Calculated properties

| Formula | System | Theory | Remark | ²⁹Si a_iso [MHz] | ²⁹Si dipolar hyperfine coupling T (A∥ = a_iso + 2T) [MHz] |
|---|---|---|---|---|---|
| Si | Fᵢ–C_{Si} pair, charge 0, spin 1/2, about Cs symmetry, nucleus: Si with 4 Si at 2.33 to 2.39 Å, 2.39 Å from the atom with the most spin, mean of 2 alike | r²SCAN on HSE06 geometries | this charge is never the stable one; probably depends on the cell's size; the isotropic part lacks core polarization | -51.3 | -2.64 |